First-principles data

r2SCAN+D3(BJ)-ATM run on cubic Au1 Mg7 [Fm-3m, no. 225], Au_Mg^{0} center (next to 2 Au and 10 Mg), 64-atom cell (remark: doubtful) finished: density of electronic states g(E) within roughly 0.4 eV on either side of the Fermi level = 0.444 states/eV per atom
mBEEF run on trigonal barium cuprate [P3121, no. 152], V_O^{0} center, 36-atom cell finished: density of electronic states g(E) within roughly 0.4 eV on either side of the Fermi level = 0.495 states/eV per atom
optB88-vdW run on tetragonal Ta2 V1 W3 [P4/mmm, no. 123], neutral vanadium-on-Ta antisite, 24-atom cell finished: density of electronic states g(E) within roughly 0.4 eV on either side of the Fermi level = 0.820 states/eV per atom
rSCAN run on WP2 [Cmc21], Ag substituting for W, 25% Ag (remark: doubtful: the average over energy may be far from the value at the Fermi level itself, and can even change the other way) finished: density of electronic states g(E) within roughly 0.4 eV on either side of the Fermi level = 0.266 states/eV per atom